{"formula": "TaNb2VS10", "sg": "Pm", "xc": "HSE06+D3", "average volume per atom [Å³ per atom]": 27.9}
{"formula": "monoclinic As2Ga3In2N3", "sg": "Cm, #8", "xc": "DFT (r2SCAN)", "average volume per atom [Å³ per atom]": 16.8}
{"formula": "hexagonal AsC2SeZr4", "sg": "P-6m2, #187", "xc": "hybrid DFT (HSE06)", "average volume per atom [Å³ per atom]": 16.2}
{"formula": "monoclinic Hg2Mg3SeTe4", "sg": "Cm, #8", "xc": "PET-OMAD-S (machine-learned potential)", "average volume per atom [Å³ per atom]": 32.4}